First-principles data

compound; symmetry; case; functional; computed VBM–CBM gap [eV]
Li2MoO4 (lithium molybdate); Fd-3m; -; GW (G0W0@HSE06); 6.8
C6H4Br2O2Se; Pc; at 0.5 GPa; HSE06+D3(BJ); 4.0
Cu4RhMo; F-43m; -; r²SCAN-L; 0.0
ZrPt5Co2; I4/mmm; spins ferromagnetic; r²SCAN; 0.0
Ca2CrP3; P-1; -2% biaxial strain in the (001) plane; HSE06; 0.0
CdSbTe2Cl; C2/m; -; HSE12; 1.6
Ti2ZrBa3O9; Cmmm; at 6 GPa; GW (G0W0@HSE06); 4.0
K3SbO4; P-43n; -4.5% biaxial strain in the (001) plane, other dimensions held; TPSSh; 4.2
Al6BAs7; R3m; +2.25% biaxial strain in the (0001) plane; HSE06; 0.9
Mg3AuRh4; P4/mmm; -; LDA; 0.0
PtTaSe4; C2/c; -; HSE06+D3(BJ); 0.0
MgNdPO; R-3m; -0.8% biaxial strain in the (11-20) plane; HSE06; 2.6